DFT results

According to optB86b-vdW, β-BaZn2As2 has a ΔHf of -0.68 eV per atom. At the DFT (PBEsol) level, Ni2Te [P63/mmc] shows an average DOS within approximately ±0.2 eV of the Fermi level of 0.824 states/eV per atom. According to hybrid DFT (HSE06), ordered CuGa0.5Al0.5Se2 [I-42m] has a calculated smallest direct gap of 1.370 eV and a harmonic mean of the directional hole effective masses of 0.345 m_0. According to DFT (r2SCAN), NaAuSe [F-43m] has a ΔHf of -0.52 eV per atom. At the DFT-LDA level, Li4OI2 [I4/mmm] shows a harmonic mean of the directional hole effective masses of 0.729 m_0, an arithmetic mean of the Voigt and Reuss shear moduli of 19.91 GPa, a polycrystalline Young's modulus (Hill) of 48.47 GPa, a C11 of 72.33 GPa and a C12 of 21.11 GPa. According to DFT (r2SCAN), LaLuCu2O2Te2 [P4mm] (remark: without LO-TO splitting) has a maximum zone-center phonon frequency (no LO-TO splitting) of 455 cm^-1. At the DFT (PBEsol) level, CoBa2I6 [C2/m] (remark: doubtful: it includes the strain energy of another functional's geometry) shows a ΔHf of -1.33 eV per atom. At the M06-SX level, SnBr4 [I-42m] shows a calculated smallest direct gap of 4.404 eV. At the DFT-LDA level, Cs2Mg2Au2Se3S [Cm] shows a calculated electronic band gap of 2.12 eV. At the r2SCAN+D3(BJ) level, C2BiO3 [C2/m] (-2.4% biaxial strain in the (100) plane) shows a calculated electronic band gap of 2.41 eV. At the r2SCAN+rVV10+SOC level, TaRhPt2 [P4/mmm] shows an average DOS within approximately ±0.2 eV of the Fermi level of 0.246 states/eV per atom and a Fermi-surface average of vF of 3.568 10⁵ m/s. At the DFT (r2SCAN) level, Li2Ag2TiSe4 [C222] shows a conduction-band effective mass of 1.46 m_0.